Computed values

| crystal | system | functional | remark | oxygen-17 quadrupolar coupling C_Q [MHz] | η<sub>Q</sub> |
|---|---|---|---|---|---|
| InGaZnO<sub>4</sub> (amorphous, low density, 4.75 g/cm³) | O atom (bonded to 3 In and 1 Ga; 3.19 Å from the defect) at interstitial H (charge -1; as H on metal; nearest metals Ga at 1.7 Å, In at 2.0 Å, In at 2.4 Å, In at 3.2 Å and Ga at 3.4 Å) | r2SCAN meta-GGA | such values missed their lab check; a learned potential made the glass; usually not the lowest form at this charge | -2.77 | 0.60 |